{"formula": "Ag2ZnCl4", "sg": "I-4, No. 82", "case": "Se dopant on a Cl site, 12.5% Se doping", "xc": "DFT (r2SCAN)", "net spin moment of the cell [μB]": 1}
{"formula": "CdInPS", "sg": "R3m, No. 160", "xc": "HSE03", "calculated smallest direct gap [eV]": 1.369}
{"formula": "L10 NiPt", "sg": "P4/mmm", "case": "Cr substituting for Pt, 1 in 16", "xc": "DFT (r2SCAN)", "remark": "doubtful", "substitution energy [eV]": 0.25}
{"formula": "Mn3Si", "sg": "Pmmn", "xc": "HISS", "net magnetic moment [μB/atom]": 1.76}
{"formula": "Zr5Ge2Sb", "sg": "Fmmm, No. 69", "case": "neutral Zr interstitial, 32-atom simulation cell, with respect to the elemental phases", "xc": "DFT-PBEsol", "formation energy [eV]": 4.15}
{"formula": "LaScSe2", "sg": "R-3m, No. 166", "case": "(11-20) surface, slab thickness = 4.0 Å", "xc": "r²SCAN+D3(BJ)+SOC", "remark": "doubtful", "density of states within about 0.2 eV of the Fermi level [states/eV per atom]": 0.898}
{"formula": "Sc4CS3", "sg": "I4/mmm, No. 139", "case": "Cl dopant on a S site (site 2 of 2), substituted fraction x = 1/12", "xc": "DFT (r2SCAN)", "substitution energy [eV]": 1.56}
{"formula": "Ag2CuSn", "sg": "P4/mmm, No. 123", "case": "neutral Cu vacancy, periodic cell with 32 atoms", "xc": "HISS", "density of states within about 0.4 eV of the Fermi level [states/eV per atom]": 0.248}
{"formula": "Pd4Au3", "sg": "Immm", "xc": "HISS", "density of states within about 0.2 eV of the Fermi level [states/eV per atom]": 0.469}
{"formula": "SrPtSb2", "sg": "Cmcm, No. 63", "xc": "DFT (r2SCAN)", "formation energy [eV/atom]": -0.85}
{"formula": "Al4NPAs2", "sg": "Pmm2, No. 25", "xc": "hybrid DFT (HSE06)", "remark": "doubtful", "calculated band gap [eV]": 0.32}
{"formula": "Zr2TiNi", "sg": "P4mm, No. 99", "case": "(110) surface, slab thickness = 8.7 Å", "xc": "DFT (r2SCAN)", "mean distance to the nearest neighbour [Å]": 2.589, "distance between the film's outermost nuclei [Å]": 6.613, "shortest distance between two atoms [Å]": 2.331}